First-principles data

Q: What does HSE06 give for missing O atom near the interface of amorphous Y2O3 with amorphous SiO2 (at a depth of 1.3 Å in amorphous Y2O3 from interface 1, 4-fold coordinated by Y) (remark: one site in one model; not converged with the cell's size; a lower structure may be missing; this method missed its lab check)?
A: The (+2/+1) charge transition level above the VBM of amorphous Y2O3 is 3.73 eV, the depth of the (+2/+1) defect level below the conduction band edge of amorphous Y2O3 is 1.43 eV, the (+2/+1) charge transition level above the VBM of amorphous SiO2 is 5.19 eV and the depth of the (+2/+1) defect level below the conduction band edge of amorphous SiO2 is 2.28 eV.